{"compound": "ScVSe2Te2", "space_group": "P-6m2", "method": "LDA", "remark": "doubtful: it includes the strain energy of another functional's geometry", "formation energy [eV per atom]": -0.69}
{"compound": "GaIn2Sb3", "space_group": "Cc", "method": "SevenNet-l3i5+D3(BJ) (machine-learned potential)", "formation energy [eV per atom]": -0.06}
{"compound": "Pb3ZrSn2O9", "space_group": "P4/mmm", "method": "GGA-PBEsol", "formation energy [eV per atom]": -1.82}
{"compound": "HgCdSeTe", "space_group": "R3m", "method": "GGA-PBE", "formation energy [eV per atom]": -0.36}
{"compound": "HfZrSi2O8", "space_group": "Pm", "method": "RPBE", "remark": "doubtful: it includes the strain energy of another functional's geometry", "formation energy [eV per atom]": -2.74}
{"compound": "BaMnPBi", "space_group": "I4/mmm", "method": "GGA-PBE", "remark": "not the ground state", "formation energy [eV per atom]": -0.54}
{"compound": "Ga2Al3Sb4As", "space_group": "Imm2", "method": "MS2", "formation energy [eV per atom]": -0.24}
{"compound": "YPdTlO4", "space_group": "I4mm", "method": "GGA-PBE", "formation energy [eV per atom]": -1.47}
{"compound": "Y3AlSi6N8O6", "space_group": "Cm", "method": "GGA-PBEsol", "formation energy [eV per atom]": -2.05}
{"compound": "Sr2ZrMnO6", "space_group": "P4/mmm", "method": "GGA-PBE", "remark": "not the ground state", "formation energy [eV per atom]": -2.74}
{"compound": "W2Ti2Si3Ge", "space_group": "Pmm2", "method": "GGA-PBEsol", "formation energy [eV per atom]": -0.33}
{"compound": "Ca3Ga", "space_group": "Fm-3m", "method": "SevenNet-l3i5 (machine-learned potential)", "formation energy [eV per atom]": -0.15}
{"compound": "SrCa2Fe2O5", "space_group": "Immm", "method": "PBE+U", "formation energy [eV per atom]": -2.51}
{"compound": "HfZrTi2N4", "space_group": "Cccm", "method": "MACE-MPA-0 (machine-learned potential)", "formation energy [eV per atom]": -1.75}
{"compound": "HfZrO4", "space_group": "R-3m", "method": "GGA-PBEsol", "formation energy [eV per atom]": -3.52}
{"compound": "ScBAlN3", "space_group": "P3m1", "method": "r²SCAN", "formation energy [eV per atom]": -1.08}